Simulation summary

* ordered Ba0.5Sr0.5HN [No. 38]: HSE (remark: doubtful: it includes the strain energy of another functional's geometry) alloy formation enthalpy from the Cmcm parent compounds SrHN and BaHN 22.80 meV per atom